Formula & Symmetry & Method & W–neighbour distance averaged over the 5 closest atoms [Å] \\
\hline
ordered Mo$_{0.5}$W$_{0.5}$Se$_{3}$ & Amm2 & r2SCAN+rVV10 & 2.465 \\
ordered ZrMo$_{0.5}$W$_{1.5}$O$_{8}$ & P1 & r2SCAN meta-GGA & 1.890 \\